Formula & Space group & System & Method & S (600 K, doping 1e+18 cm⁻³) [μV/K] & S (600 K, doping 1e+19 cm⁻³) [μV/K] & S (600 K, doping 1e+20 cm⁻³) [μV/K] & S (600 K, doping 1e+21 cm⁻³) [μV/K] \\
\hline
Sr2InTaO6 & Fm-3m & holes & HSE06 + spin-orbit coupling & 825 & 626 & 429 & 235 \\